Calculated properties

At the r2SCAN+rVV10 level, H2O adsorbed on a full inhibitor layer of CF3COOH (bound by CF3COOH + OH* → C2O2F3* + H2O; 4.2 per nm²) on a-HfO2 with a surface OH coverage of 6.7 per nm² (1.19 nm² cell) (remark: one patch of a glass that a learned potential made) shows a harmonic entropy change of adsorption, ΔS_ads(250 °C, 1 bar) of -155 J/(mol K).
According to r2SCAN+rVV10, the reaction C2H3O2* + NH3 → AcOH + NH2* at a full inhibitor layer of acetic acid (bound by AcOH + OH* → C2H3O2* + H2O; 0.7 per nm²) on amorphous SiO2 with a methylated surface, used as a model of SiOCH, having 2.8 Si-CH3 and 1.4 OH per square nanometer (1.45 nm² cell) (remark: this method missed its lab check on layers' densities and losses; a higher saddle may lie on the way; one patch of a glass that a learned potential made; the slab may have a lower form) has a surface reaction barrier starting from the adsorbed state of 0.66 eV and an apparent barrier (transition state vs. separated reactants) of 0.29 eV.
At the rev-vdW-DF2//r2SCAN+rVV10 level, an inhibitor layer of octylphosphonic acid (bound by OctPO3H2 → PC8H18O3* + ½ H2) on clean TiN (100) facet (1.78 nm² cell) (remark: r2SCAN+rVV10 missed its lab check on layers' densities and losses; its electronic state is in doubt) shows an incremental reaction energy per molecule from 0 to 0.6 molecules per nm² of -3.21 eV.
At the transition-state theory on r2SCAN+rVV10 level, triisobutylaluminium adsorbed on clean Cu(111) surface (1.48 nm² cell, gas at 10 Pa) shows a lg θ_eq for molecular adsorption at 250 °C, with no reactions considered of 0.0.
At the optB88-vdW//r2SCAN+rVV10 level, the reaction [C4H9S]* + WF6 → F* + [C4H9S]WF5* at a full inhibitor layer of butanethiol (bound by BuSH → C4H9S* + ½ H2; 6.1 per nm²), less one molecule per cell, on clean W(110) surface (1.48 nm² cell) (remark: not checked against measurements; from a constrained structure, not a true saddle; the reference layer relaxed to a lower form) shows an apparent barrier (transition state vs. separated reactants) of -0.92 eV and a surface reaction barrier starting from the adsorbed state of 0.83 eV.
According to r2SCAN+rVV10, the reaction MeSO3H → CH3O3S* + H* (by C-H scission; MeSO3H = methanesulfonic acid) on clean Ru(0001) surface (1.01 nm² cell) (remark: this method missed its lab check on barriers) has an apparent barrier (transition state vs. separated reactants) of -0.56 eV.